Calculated properties

At the ωB97M-V//r²SCAN+rVV10 level, tricarbonyl(trimethylenemethane)ruthenium adsorbed on a full inhibitor layer of acetic acid (bound by AcOH + OH* → C2H3O2* + H2O; 6.7 per nm²), less one molecule per cell, on amorphous HfO2 with 6.7 OH/nm² (simulation cell cross-section 1.19 nm²) (remark: not checked against measurements; one patch of a glass that a learned potential made) shows a non-dissociative adsorption energy (negative if bound) of -0.56 eV.

According to scalar-relativistic MP2, an isolated system of one neutral fluorine atom and one neutral chlorine atom (CM-frame energies, classical scattering off the repulsive wall of the lowest electronic state found) (remark: not checked against measurements) has a transport cross-section σ_tr at E = 100 eV of 2.07 Å², a transport cross-section σ_tr at E = 300 eV of 1.24 Å², a transport cross-section σ_tr at E = 1000 eV of 0.551 Å² and a transport cross-section σ_tr at E = 3000 eV of 0.219 Å².

According to r²SCAN on r²SCAN+rVV10 geometries, one He atom in glassy InGaZnO4 (lowest-energy site in one cell, centered 1.87 Å from the nearest atom of the pristine glass, shortest contact He–O 2.38 Å) (remark: not checked against measurements; a learned potential made the glass; bonds of the glass change) has a solution energy (relative to the free gas, negative if bound) of 0.48 eV.

According to transition-state theory on rev-vdW-DF2//r²SCAN+rVV10, the reaction C11H19O2* + H2O → Hthd + OH* at a full inhibitor layer of 2,2,6,6-tetramethyl-3,5-heptanedione (enol) (bound by Hthd → C11H19O2* + ½ H2; 1.3 per nm²) on bare W(110) surface (at a gas pressure of 10 Pa, in a 1.48 nm² simulation cell) (remark: r2SCAN+rVV10 missed its lab check on layers' densities and losses; a higher saddle may lie on the way) has a log10 of the net turnover frequency in s⁻¹ at 150 °C, neglecting competing reactions of -20.0, a log10 of the net turnover frequency in s⁻¹ at 250 °C, neglecting competing reactions of -14.5, a log10 of the net turnover frequency in s⁻¹ at 350 °C, neglecting competing reactions of -10.8 and a log10 of the net turnover frequency in s⁻¹ at 450 °C, neglecting competing reactions of -8.1.

At the r²SCAN+rVV10 level, Ca substituting for Al at the 180° domain wall on (21-30) in wurtzite AlN (IDB*-type boundary kinked every 2½ cells, advancing by displacement of its kinks, defect in the -1 charge state, 82 Å² of wall per defect) (remark: not checked against measurements; uncorrected for its images' field, which can attract the wall) shows a trapping energy of the defect at the domain wall, positive if attractive of 0.132 eV and a defect energy offset between the two domains, magnitude of 0.000 eV.

At the ωB97M-V without VV10//ωB97X-D3(BJ) level, gaseous V(SH)4 (name: tetrakis(sulfanyl)vanadium) shows a dipole moment of 0.01 D.

According to B3LYP-D4/C-PCM, the SiHF2-SiH3 + CH3CO3H reaction (aqueous Si-Si oxidation, cluster model of Si) (stepwise oxidative pathway, 1 M etchant, 3 added explicit waters) (remark: this method missed its lab check) has a rise in G at 25 °C evaluated between the same two points as the ωB97M-V barrier of 37.9 kJ mol⁻¹.

At the RPBE//rev-vdW-DF2 level, the reaction NbCl5(g) + 9/2 SiH3CH3(g) → NbSi2(s) + 5/2 SiCl2(g) + 27/4 H2(g) + 9/2 CH3(g) (remark: this method missed its lab check, putting depositions too far uphill) shows an electronic energy of reaction of 10.71 eV, a Gibbs free energy of reaction at 200 °C and 1 bar partial pressure of each gas of 4.77 eV, a Gibbs free energy of reaction at 300 °C and 1 bar partial pressure of each gas of 3.70 eV and a Gibbs free energy of reaction at 400 °C and 1 bar partial pressure of each gas of 2.63 eV.

According to harmonic transition-state theory on r²SCAN+rVV10//rev-vdW-DF2, Si2H6(ads) → SiH3SiH2(ads) + H(ads) on Ru(0001) at an O precoverage of 11.8 nm⁻² (cell cross-section 1.02 nm^2) (remark: the same calculation in rev-vdW-DF2 missed its lab check on clean surfaces' barriers) has a log10 of the site-normalized backward rate constant in s⁻¹ at unit coverages, 300 °C of 5.9.

According to HISS, an O vacancy near the interface of amorphous Al2O3 on amorphous InGaZnO4 (1.2 Å into the amorphous Al2O3 from interface 1) (remark: one site in one model; a metastable level in HSE06; includes a wider rearrangement of the stack; the same calculation in HSE06 missed its lab check) has a trap energy E_T − E_V for the +1/0 transition, with respect to the a-InGaZnO4 valence band of 2.94 eV.

According to ωB97M-V//ωB97X-D3(BJ), the gas-phase dissociation BMe(AsH3)⁺ → BMe + AsH3⁺ (remark: not checked against measurements) has an E_diss at 0 K of 3.15 eV.

At the r²SCAN+rVV10 level, the etch step (*Si)2SiH2 + H(g) → (*Si)SiH3 + *Si• (H• breaking the Si-Si back bond; once the site has reacted with 1 H2) on Si(111) with one H bonded to every outermost Si atom (1.15 nm^2 surface supercell) shows a difference in zero-point vibrational energy between the product and the separated reactants of 0.19 eV.

According to r²SCAN with a full core hole, an O atom (neighbours Ga at 1.83 Å (which has 4 O), Ga at 1.89 Å (4 O), Zn at 1.92 Å (4 O); 2.41 Å from the defect) at an O vacancy (charge 0; the missing O was bonded to 3 Ga; nearest metals Ga at 1.5 Å, Ga at 1.7 Å, Ga at 2.6 Å, Ga at 3.4 Å and Zn at 3.4 Å) in amorphous mixed oxide of indium, gallium and zinc in the atomic proportions 1:2:1 (spectrum broadened by 1 eV, photon energies calibrated using the experimental ZnO peak) (remark: not checked against measurements; a learned potential made the glass) has a cross section at the 1st of 2 maxima in the O K-edge NEXAFS spectrum of 1.32 Mb and a peak absorption cross section at the oxygen K edge (2nd peak out of 2) of 0.38 Mb.

According to harmonic transition-state theory on rev-vdW-DF2, the reaction Al(CH3CH(CH2)CH3)I* → AlI* + CH3CH(CH2)CH3* on Al-terminated γ-TiAl(110) (remark: this method missed its lab check on barriers) has a base-10 logarithm of the forward reaction rate constant in s⁻¹ at 200 °C of 7.8, a base-10 logarithm of the forward reaction rate constant in s⁻¹ at 300 °C of 8.6, a base-10 logarithm of the forward reaction rate constant in s⁻¹ at 400 °C of 9.2 and a log10 of the site-normalized backward rate constant in s⁻¹ at unit coverages, 300 °C of 11.5.

At the ωB97M-V/SMD//B3LYP-D4 with 12 explicit outer waters level, [Co(C2H4O7P2)(H2O)4]²⁻(aq) (octahedral, quartet, ligand bound by 2 phosphoryl O, protonated at alcohol O; ligand, in any protonation state: 1-hydroxyethane-1,1-diphosphonate) shows a total charge on the outer waters from IAO population analysis of -0.67 e.

At the hybrid DFT (HSE06) level, Al on Ti's site next to a vacancy of O in anatase TiO2 (I41/amd) (in its lowest form at each charge) (remark: the supercell may bias an open shell's anisotropy; not checked against measurements) shows a CTL (+2/+1) from the valence band edge at -1% strain, [100] uniaxial loading, most favourable orientation of 0.612 eV.

According to B2GP-PLYP-D3(BJ)//ωB97X-D3(BJ), the gas-phase dissociative electron attachment e⁻ + TiF2(NH2) → TiF(NH2) + F⁻ (remark: not checked against measurements) has a thermodynamic threshold (T = 0 K) of 3.13 eV.

According to r²SCAN+rVV10, a freestanding (001)-oriented ZrO2 thin film 6 cation layers thick, cut from the ferroelectric orthorhombic Pca2_1 phase (polar axis c, with 1 × (O²⁻ added on the positive face and O²⁻ taken off on the negative face) per 27 Å² cell, faces named by its polarization as cut) (remark: not checked against measurements; the film left that phase as it relaxed, and what it became depends on the search) has an effective coordination number CN_eff for cation plane 1, starting from the surface with positive polarization charge of 5.0, an effective coordination number CN_eff for cation plane 2, starting from the surface with positive polarization charge of 6.7, an effective coordination number CN_eff for cation plane 3, starting from the surface with positive polarization charge of 6.7, an effective coordination number CN_eff for cation plane 4, starting from the surface with positive polarization charge of 6.6, an effective coordination number CN_eff for cation plane 5, starting from the surface with positive polarization charge of 6.3 and an effective coordination number CN_eff for cation plane 6, starting from the surface with positive polarization charge of 4.9.

At the rev-vdW-DF2 on r²SCAN+rVV10 geometries level, the reaction Si-N + H2 → Si-H + H-N of one molecule with one Si-N bond in glassy Si2N2O (attack at Si 4-fold coordinated by N, leaving N 3-fold coordinated by Si at 89° and 156° to the reacting bond, one 1.88 Å bond chosen for low TS and product energies) (remark: barely checked against measurements; a learned potential made the glass; probably about 0.2 eV too low, to judge by coupled cluster on molecules) shows a ΔE‡ (relative to the separated gas molecule and glass) of 1.21 eV and an activation barrier ΔE‡ referenced to the molecule's most stable precursor state at the bond of 0.62 eV.

According to scalar-relativistic r²SCAN, an isolated system of one neutral potassium atom and one neutral mercury atom (lab energies for Hg on stationary K, classical scattering off the repulsive wall of the lowest electronic state found) (remark: not checked against measurements) has a nuclear stopping cross section per target atom at a projectile energy of 613 eV of 780 eV Å², a nuclear stopping cross section per target atom at a projectile energy of 1839 eV of 1420 eV Å², a nuclear stopping cross section per target atom at a projectile energy of 6130 eV of 2590 eV Å² and a nuclear stopping cross section per target atom at a projectile energy of 18391 eV of 4040 eV Å².

According to r²SCAN + Landauer transport, P substituting for Al at the Σ7 (321)[-111] symmetric tilt grain boundary in CsCl-type NiAl (1.09 solute atoms per nm²) (remark: this method missed its lab check on pure metals' clean boundaries; may not be converged) has a RA_doped − RA_clean of 0.081 fΩ m², a specific resistance (resistance × area) of 0.820 fΩ m², a ⟨R⟩, average electron reflection probability of 46.1 % and a Landauer–Büttiker conductance per unit area of 0.5623 ×10¹⁵ S/m².

According to optB88-vdW//r²SCAN+rVV10, the reaction Ru(C6H6)(chd) → C12H13Ru* + H* (by C-H scission; Ru(C6H6)(chd) = (benzene)(1,3-cyclohexadiene)ruthenium) on a-MoO3 surface (4.1 OH nm⁻²) representing the native oxide of molybdenum (simulation cell cross-section 1.46 nm²) (remark: r2SCAN+rVV10 missed its lab check on barriers; a lower path may exist; its electronic state is in doubt; one patch of a glass that a learned potential made) has a reaction barrier from the adsorbed state of 1.66 eV and an E_TS relative to the separated reactants of -0.26 eV.

At the PBEsol on r²SCAN geometries level, an additional rhodium atom in the amorphous Ti47N33O20 matrix (relaxed from the largest voids, site-averaged) (remark: not checked against measurements; a learned potential made the glass; the glass settled further at some sites) shows a solution energy with bulk rhodium as the reference state of 0.91 eV.

According to r²SCAN+rVV10, a regular Al-O bond near the interface of Al2O3 on GaN(0001) (1.6 Å into the amorphous Al2O3 from interface 1, the Ga face, (0001), of GaN against Al2O3, total charge 0, reaction: among the atoms of Al-O + H2, a step that breaks Ga-O, O-Al and H-H and forms Ga-H and O-H) (remark: one path at one site in one model; not checked against measurements) has an energy of reaction (final minus initial state) of 0.51 eV.

At the CCSD(T)//ωB97X-D3(BJ) level, the gas-phase dissociative ionization e⁻ + GaH3(NCMe) → GaH3 + MeCN⁺ + 2 e⁻ (NCMe: acetonitrile) (remark: not checked against measurements) shows a thermodynamic threshold (T = 0 K) of 12.73 eV.

According to HSE06 on r²SCAN geometries, a Ga atom (bonded to 5 O; 2.88 Å from the defect) at an O vacancy holding one H (charge +1; as H on metal; the missing O was bonded to 3 Ga; nearest metals Ga at 1.8 Å, Ga at 2.0 Å, Ga at 2.9 Å, Ga at 3.0 Å and Ga at 3.4 Å) in amorphous Ga2O3 (remark: such values missed their lab check; a learned potential made the glass) has a nuclear quadrupole coupling constant C_Q of ⁷¹Ga of 14.0 MHz.

At the HSE06 on r²SCAN geometries level, an O atom (bonded to 3 In and 1 Zn at 2.06 to 2.27 Å) in amorphous mixed oxide of indium, gallium and zinc in the atomic proportions 5:1:6 (defect-free, melt-quenched sample 1) (remark: such values missed their lab check; a learned potential made the glass) shows a ¹⁷O QCC (C_Q) of -1.23 MHz.

At the unimolecular rate theory on PBE0-D3(BJ) level, gaseous SiCl3F (10 Pa in 100 Pa of N2) (remark: the same calculation in ωB97M-V missed its lab check on main-group rates) shows a log10 of the upper limit to the total single-step unimolecular decomposition rate in s⁻¹ at 100 °C of -46.5, a log10 of the upper limit to the total single-step unimolecular decomposition rate in s⁻¹ at 200 °C of -33.3, a log10 of the upper limit to the total single-step unimolecular decomposition rate in s⁻¹ at 300 °C of -24.9 and a log10 of the upper limit to the total single-step unimolecular decomposition rate in s⁻¹ at 400 °C of -19.1.

At the hybrid DFT (HSE06) level, oxygen interstitial close to the amorphous HfO2/amorphous InGaZn4O7 interface (in amorphous HfO2, 4.3 Å away from interface 1, relaxed coordination 2 × Hf + 1 × O in charge state +2 and 3 × Hf in charge state -2) (remark: one site in one model; this method missed its lab check) shows an A_iso(17O) of the atom with the highest spin population, q = -1 of -54.9 MHz.

According to DFT (r2SCAN), a Ga atom (neighbours O at 1.92, 1.93, 1.96 and 1.99 Å; H at 1.62 Å; nearest metal Zn at 2.97 Å; 1.62 Å from the defect) at an O vacancy holding two H (charge 0; as two H on metals; the missing O was bonded to 1 Ga and 3 Zn; nearest metals Zn at 1.6 Å, Ga at 1.9 Å, Zn at 1.9 Å, Zn at 3.0 Å and Zn at 3.2 Å) in amorphous Ga-Zn mixed oxide with a molar Ga-to-Zn ratio of 1:2 (remark: not checked against measurements; a learned potential made the glass; with the core hole its sign may differ) has an initial-state ΔBE(Ga 1s) vs. the Ga mean in the defect-free film of -0.05 eV and an initial-state Ga 1s core-level binding energy shift relative to the same atom in the defect-free structure of -0.20 eV.

According to hybrid DFT (HSE06), a Si atom (bonded to 1 H at 1.48 Å and 3 Si at 2.36 to 2.42 Å; 0.8 Å into the Si0.75Ge0.25 from the interface) in a stack of SiO2 on Si0.75Ge0.25(001) pseudomorphic to Si (remark: one small model of the interface; the alloy is an ordered stand-in) has an IAO partial charge on Si in the ground state of 0.10 e.

At the optB88-vdW//rev-vdW-DF2 level, cyclo[CH2CH2CH2CH2CH2CH2CH2CH2]* → cyclo[CH2CH2CH2CH2CH2CH2CH2CH]* + H* on Ir(111) (remark: the same calculation in rev-vdW-DF2 missed its lab check) shows an activation energy from the adsorbed reactant of 0.72 eV and a transition-state energy relative to the gas-phase reactant of -0.21 eV.